formula & symmetry & case & theory & remark & electron affinity [eV] & measured \\
\hline
hexagonal lanthanum oxide(0001) surface & - & 6.2 Å thick film & r2SCAN & - & 1.4 & La2O3 (P-3m1): electron affinity 1.9 eV \\
BGaP$_2$(100) surface & P$\bar{4}$m2 & 8.8 Å thick film & r²SCAN+rVV10 & - & 4.8 & - \\
lead selenite & P2$_1$/m & isolated sheet, 1L & PBE0@PBE & - & 1.6 & - \\
S$_4$SnTi(110) surface & Imma & 5.1 Å thick film & PBE+rVV10L & - & 5.2 & - \\
ordered Sc$_{0.6}$Al$_{0.4}$N(001) surface & Immm & 15.2 Å thick film & PBEsol & - & 2.5 & - \\
tungsten difluoride dioxide & Cmcm & isolated sheet, 3L & LDA & - & 6.5 & - \\
ordered GeS$_{0.2}$Te$_{0.8}$(010) surface & Cm & 8.1 Å thick film & PBE & - & 4.0 & - \\
2H-SnS2 & P-3m1 & sheet, 3 layers & PBE+D3(BJ) & - & 5.2 & SnS2 (P-3m1): electron affinity 4.2 eV \\
BrIS$_2$Sb$_2$ & - & isolated sheet & HSEsol & - & 3.8 & - \\
In3AlGa2N6 & P31m & (10-10) surface, 5.1 Å film & HSE06@PBE & - & 4.5 & - \\
SnGeSSe3 & Pm & sheet, 2 layers & r²SCAN+D3(BJ) & doubtful & 5.5 & - \\
SbPbAsO6 & P312 & (11-20) surface, 5.2 Å film & r2SCAN & - & 3.4 & - \\
alpha-magnesium chloride & R$\bar{3}$m & isolated sheet, 4L & HSE06@PBE & - & 1.9 & - \\
1T-HfSe2 & P-3m1 & sheet, 1 layer & r2SCAN & - & 5.0 & - \\
ordered W$_{0.5}$Mo$_{0.5}$Se$_2$ & C2/m & isolated sheet, 2L & PBE+D3(BJ) & - & 3.9 & - \\
Ga$_2$InN$_3$(010) surface & Imm2 & 15.0 Å thick film & HSE06@PBE & - & 4.9 & - \\
potassium tetrafluoroaluminate & - & (100) slab, ~7 Å thick, indexed on the ordered crystal's axes, outermost F replaced by Cl & HSEsol & - & 2.3 & - \\
ordered Cd$_{0.5}$Hg$_{0.5}$S(11$\bar{2}$0) surface & P3m1 & 4.2 Å thick film & PW91 & - & 3.9 & - \\
CdNa$_2$SnTe$_4$(100) surface & I$\bar{4}$2m & 12.3 Å thick film & PBEsol & - & 4.7 & - \\
Cd$_2$HgS$_2$Se(11$\bar{2}$0) surface & P3m1 & 4.3 Å thick film & HSE06@PBE & - & 3.9 & - \\
c-boron nitride(110) surface & - & 12.7 Å thick film & WC & - & 4.1 & BN (cubic, F-43m): electron affinity -0.3 eV \\
beta-gallium(II) sulfide & - & isolated sheet, 4L & HSE06@PBE & - & 3.7 & - \\
Cs2PtC2 & P-3m1 & (11-20) surface, 5.8 Å film & PBE & - & 0.7 & - \\
MgN$_4$Sr$_4$Zn(100) surface & Cmmm & 5.4 Å thick film & LDA & - & 2.3 & - \\